| Compound | System | Method | Dipole moment μ [D] | Lowest harmonic vibrational frequency [cm⁻¹] |
|---|---|---|---|---|
| gaseous GaC12H26NO3, the monomer of Ga2(C11H23NO3)2(Me)2 (C11H23NO3 has SMILES COCCN(CC(C)(C)[O-])CC(C)(C)[O-]) | from the crystal with space group P-1, 1 formula unit per primitive cell, hypothetical packing copied from the Al analogue | rev-vdW-DF2 | 5.45 | 23 |